First-principles data

We ran HSE06 on r2SCAN+rVV10 geometries on wurtzite-phase GaN (stress-free, lowest unconstrained path found for polarization reversal in 48 formula units) (remark: not checked against measurements) and found that its ferroelectric switching energy barrier is 116.4 meV per formula unit.
We ran HSE06 on r2SCAN+rVV10 geometries on oxygen-deficient ferroelectric o-phase Hf0.75Zr0.25O2 (Pca2_1), uncompensated, O-site vacancy fraction 3.12% (cell relaxed to zero stress, single Hf24Zr8O62 SQS, all units switched together through Pbcm, oxygen penetrating the cation planes) (remark: not checked against measurements) and found that its ferroelectric switching energy barrier is 174.7 meV per formula unit.
We ran LDA on Pca2₁ HfO2 with 3.12% Y on cation sites and 1.56% F on anion sites (cell relaxed to zero stress, single Hf31YO63F SQS, all units switched together through Pbcm, oxygen penetrating the cation planes) (remark: not checked against measurements) and found that its ferroelectric switching energy barrier is 164.0 meV per formula unit, its E_reversed − E_initial (dopants fixed in place) is -0.1 meV per formula unit and its Psp (half the switching charge along c) is 66.5 μC cm⁻².
When wurtzite Al0.75Sc0.25N:O with 12.5% anion-site substitution and 4.17% of cation sites vacant for charge compensation (stress-free, single Al34Sc12N42O6 special quasirandom structure, lowest-barrier path found without constraints for polarization reversal in 48 formula units) is calculated with PBEsol (remark: not checked against measurements), the ferroelectric switching energy barrier is 65.7 meV per formula unit.
We ran PBEsol on ZrO2:Y (Pca2₁, 6.25% cation-site substitution, 1.56% of O sites vacant for charge balance) ((001) film, -2% biaxial strain, Zr30Y2O63 SQS cell, homogeneous polarization switching via Pbcm with O crossing the cation planes) (remark: not checked against measurements) and found that its ferroelectric switching energy barrier is 120.4 meV per formula unit, its E_reversed − E_initial (dopants fixed in place) is 1.9 meV per formula unit and its Psp (half the switching charge along c) is 65.9 μC cm⁻².
When wurtzite-structure AlN with 8.33% of its cation sites occupied by Gd ((0001) film, equibiaxial strain -3%, one SQS realization (Al44Gd4N48), lowest unconstrained path found for polarization switching in 48 f.u.) is calculated with LDA (remark: not checked against measurements), the ferroelectric switching energy barrier is 77.7 meV per formula unit.
We ran LDA on HfO2:Zr in the polar orthorhombic phase at 25% cation substitution, the dopants filling adjacent (010) cation planes in turn (polarization flipped uniformly in a stress-free Hf24Zr8O64 cell, polar layers and nonpolar spacers trading roles) (remark: not checked against measurements; another path to the same state is lower) and found that its ferroelectric switching energy barrier is 139.5 meV per formula unit.
When the polar o-phase of HfO2 (space group Pca2_1) doped with Mo at 6.25% of cation sites and charge-balanced by vacancies on 3.12% of cation sites (cell relaxed to zero stress, single Hf29Mo2O64 SQS, all units switched together through Pbcm, oxygen penetrating the cation planes) is calculated with LDA (remark: not checked against measurements), the ferroelectric switching energy barrier is 150.0 meV per formula unit, the E_reversed − E_initial (dopants fixed in place) is 3.8 meV per formula unit and the Psp (half the switching charge along c) is 67.3 μC cm⁻².
We ran r²SCAN on polar orthorhombic (Pca21) Hf0.5Zr0.5O2 with Sc on 6.25% of the cation sites and compensating vacancies on 1.56% of the O sites ((111) film at 0% biaxial strain, one quasi-random Hf15Zr15Sc2O63 cell, uniform polarization reversal with the polar and spacer layers swapping roles) (remark: not checked against measurements) and found that its ferroelectric switching energy barrier is 52.6 meV per formula unit, its E_reversed − E_initial (dopants fixed in place) is 12.4 meV per formula unit and its Psp (half the switching charge along c) is 48.4 μC cm⁻².
When polar orthorhombic (Pca21) HfO2 with Si on 6.25% of the cation sites (stress-free, one quasi-random Hf30Si2O64 cell, uniform polarization reversal with oxygen crossing the cation planes, through Pbcm) is calculated with r²SCAN (remark: not checked against measurements), the ferroelectric switching energy barrier is 201.0 meV per formula unit, the E_reversed − E_initial (dopants fixed in place) is 0.1 meV per formula unit and the Psp (half the switching charge along c) is 83.2 μC cm⁻².
When ZrO2:Sc (Pca2₁, 6.25% cation-site substitution, 1.56% of O sites vacant for charge balance) ((001) thin film, in-plane biaxial strain 0%, one Zr30Sc2O63 quasirandom supercell, homogeneous ferroelectric switching along the polar/spacer layer-exchange path) is calculated with LDA (remark: not checked against measurements), the ferroelectric switching energy barrier is 33.4 meV per formula unit, the E_reversed − E_initial (dopants fixed in place) is 13.9 meV per formula unit and the Psp (half the switching charge along c) is 51.6 μC cm⁻².
We ran r2SCAN+rVV10 on Ca/Ta co-substituted Pca2₁ ZrO2 (Ca on 3.12% of cation sites, Ta on 6.25% of cation sites) (cell relaxed to zero stress, single Zr29Ta2CaO64 SQS, all units switched together through Pbcm, oxygen penetrating the cation planes) (remark: not checked against measurements) and found that its ferroelectric switching energy barrier is 129.7 meV per formula unit, its E_reversed − E_initial (dopants fixed in place) is 0.2 meV per formula unit and its Psp (half the switching charge along c) is 66.5 μC cm⁻².
When Pca2₁ HfO2 with 6.25% La on cation sites and 3.12% F on anion sites (cell relaxed to zero stress, single Hf30La2O62F2 SQS, all units switched together through Pbcm, oxygen penetrating the cation planes) is calculated with HSE06 on r2SCAN+rVV10 geometries (remark: not checked against measurements), the ferroelectric switching energy barrier is 193.3 meV per formula unit.
We ran r2SCAN+rVV10 on wurtzite AlN with Gd on 33.3% of the cation sites ((0001) film at +2% biaxial strain, one quasi-random Al32Gd16N48 cell, uniform polarization reversal through the layered hexagonal structure) (remark: not checked against measurements) and found that its ferroelectric switching energy barrier is 279.2 meV per formula unit and its E_reversed − E_initial (dopants fixed in place) is 1.3 meV per formula unit.
We ran r2SCAN+rVV10 on Pca2_1 ZrO2:(La,Al) with 3.12% La and 3.12% Al on the cation sublattice and 1.56% charge-compensating V_O on the O sublattice (cell relaxed to zero stress, single Zr30LaAlO63 SQS, all units switched together through Pbcm, oxygen penetrating the cation planes) (remark: not checked against measurements) and found that its ferroelectric switching energy barrier is 121.7 meV per formula unit, its E_reversed − E_initial (dopants fixed in place) is 0.9 meV per formula unit and its Psp (half the switching charge along c) is 66.6 μC cm⁻².
When cerium-doped HfO2 in the polar Pca2_1 phase, Ce on 6.25% of cation sites ((111) film, equibiaxial strain -1%, one SQS realization (Hf30Ce2O64), lowest unconstrained path found for polarization switching in 32 f.u.) is calculated with LDA (remark: not checked against measurements), the ferroelectric switching energy barrier is 44.1 meV per formula unit.
When wurtzite-structure Al0.67Sc0.33N with 16.7% of its cation sites occupied by Ga ((0001) film, -1% biaxial strain, Al24Sc16Ga8N48 SQS cell, homogeneous polarization switching via the h-BN-like structure) is calculated with r2SCAN+rVV10 (remark: not checked against measurements), the ferroelectric switching energy barrier is 334.6 meV per formula unit and the E_reversed − E_initial (dopants fixed in place) is 1.7 meV per formula unit.
When Sc/Ta co-substituted Pca2₁ Hf0.5Zr0.5O2 (Sc on 6.25% of cation sites, Ta on 6.25% of cation sites) (stress-free, single Hf14Zr14Sc2Ta2O64 special quasirandom structure, lowest-barrier path found without constraints for polarization reversal in 32 formula units) is calculated with r²SCAN (remark: not checked against measurements), the ferroelectric switching energy barrier is 59.4 meV per formula unit.
We ran HSE06 on r2SCAN+rVV10 geometries on HfO2:Fe (Pca2₁, 12.5% cation-site substitution, 3.12% of O sites vacant for charge balance) (cell relaxed to zero stress, single Hf28Fe4O62 SQS, all units switched together through Pbcm, oxygen penetrating the cation planes) (remark: not checked against measurements; includes an atom's hop to another site) and found that its ferroelectric switching energy barrier is 166.4 meV per formula unit.
When HfO2:Ca (Pca2₁, 3.12% cation-site substitution, 1.56% of O sites vacant for charge balance) ((111) film, equibiaxial strain -2%, one SQS realization (Hf31CaO63), lowest unconstrained path found for polarization switching in 32 f.u.) is calculated with LDA (remark: not checked against measurements), the ferroelectric switching energy barrier is 29.1 meV per formula unit.
When HfO2:Sr (Pca2₁, 3.12% cation-site substitution, 1.56% of O sites vacant for charge balance) ((111) thin film, in-plane biaxial strain 0%, one Hf31SrO63 quasirandom supercell, homogeneous ferroelectric switching along the polar/spacer layer-exchange path) is calculated with r2SCAN+rVV10 (remark: not checked against measurements; another path to the same state is lower), the ferroelectric switching energy barrier is 92.3 meV per formula unit.
We ran PBEsol on wurtzite AlN with La on 16.7% of the cation sites (stress-free, one quasi-random Al40La8N48 cell, lowest unconstrained path found for polarization reversal in 48 formula units) (remark: not checked against measurements) and found that its ferroelectric switching energy barrier is 44.5 meV per formula unit.
When polar orthorhombic HfO2 (space group Pca2₁) ((001) film, +1% biaxial strain, homogeneous switching via Pbcm with O crossing the cation planes) is calculated with HSE06 on r2SCAN+rVV10 geometries (remark: not checked against measurements), the ferroelectric switching energy barrier is 205.0 meV per formula unit.
We ran r2SCAN+rVV10 on wurtzite-structure GaN with 8.33% of its cation sites occupied by Gd ((0001) film, -3% biaxial strain, Ga44Gd4N48 SQS cell, homogeneous polarization switching via the h-BN-like structure) (remark: not checked against measurements) and found that its ferroelectric switching energy barrier is 599.7 meV per formula unit and its E_reversed − E_initial (dopants fixed in place) is 0.3 meV per formula unit.
We ran r2SCAN+rVV10 on germanium-doped Hf0.5Zr0.5O2 in the polar Pca2_1 phase, Ge on 6.25% of cation sites ((001) epitaxial film, biaxial strain of +2%, alloy modelled by one Hf15Zr15Ge2O64 SQS, spatially uniform switching via a tetragonal structure) (remark: not checked against measurements; the path passes a structure below both polar states; the tetragonal structure is distorted) and found that its ferroelectric switching energy barrier is 12.6 meV per formula unit.
We ran PBEsol on Ga/Ta co-substituted Pca2₁ Hf0.5Zr0.5O2 (Ga on 6.25% of cation sites, Ta on 6.25% of cation sites) (zero stress, single Hf14Zr14Ga2Ta2O64 SQS cell, homogeneous polarization switching with polar and spacer layers interchanged) (remark: not checked against measurements; another path to the same state is lower) and found that its ferroelectric switching energy barrier is 66.8 meV per formula unit.
When polar orthorhombic (Pca21) ZrO2 ((001) film at -3% biaxial strain, lowest unconstrained path found for polarization reversal in 32 formula units) is calculated with r²SCAN (remark: not checked against measurements; the path passes a structure below both polar states), the ferroelectric switching energy barrier is 30.4 meV per formula unit.
We ran r2SCAN+rVV10 on La/Mo co-substituted Pca2₁ HfO2 (La on 6.25% of cation sites, Mo on 3.12% of cation sites) (stress-free, single Hf29La2MoO64 special quasirandom structure, lowest-barrier path found without constraints for polarization reversal in 32 formula units) (remark: not checked against measurements) and found that its ferroelectric switching energy barrier is 36.2 meV per formula unit.
We ran r2SCAN+rVV10 on polar orthorhombic (Pca21) Hf0.5Zr0.5O2 with In on 3.12% of the cation sites and Ta on 3.12% of the cation sites (stress-free, one quasi-random Hf15Zr15InTaO64 cell, uniform polarization reversal with the polar and spacer layers swapping roles) (remark: not checked against measurements; another path to the same state is lower) and found that its ferroelectric switching energy barrier is 87.1 meV per formula unit.
We ran HSE06 on r2SCAN+rVV10 geometries on polar orthorhombic (Pca21) HfO2 with La on 12.5% of the cation sites and compensating vacancies on 3.12% of the O sites (stress-free, one quasi-random Hf28La4O62 cell, lowest unconstrained path found for polarization reversal in 32 formula units) (remark: not checked against measurements) and found that its ferroelectric switching energy barrier is 88.0 meV per formula unit.
We ran r²SCAN on wurtzite GaN with 25% Sc on the cation sublattice, the Sc atoms occupying only every other basal plane (free of stress, Ga36Sc12N48 per cell, coherent 180° polarization switching through the hexagonal layered form) (remark: not checked against measurements) and found that its ferroelectric switching energy barrier is 295.6 meV per formula unit and its E_reversed − E_initial (dopants fixed in place) is 0.1 meV per formula unit.
When polar orthorhombic (Pca21) HfO2 with La on 12.5% of the cation sites and F on 6.25% of the anion sites (stress-free, one quasi-random Hf28La4O60F4 cell, uniform polarization reversal through the tetragonal structure) is calculated with HSE06 on r2SCAN+rVV10 geometries (remark: not checked against measurements; the tetragonal structure is distorted), the ferroelectric switching energy barrier is 63.8 meV per formula unit.